Calculated properties

At the r2SCAN+rVV10 level, the ligand transfer F* + Al(C2H5)3 → C2H5* + AlF(C2H5)2, which hands C2H5 to a top Ga atom (originally bonded to 3 F and 2 O) on fluorinated β-Ga2O3(010), with 11.6 F per nm² (1.37 nm² cell) (remark: the surface is metastable, as it has a lower form) shows a ZPVE correction to ΔE_rxn (separated products relative to separated reactants) of 0.05 eV.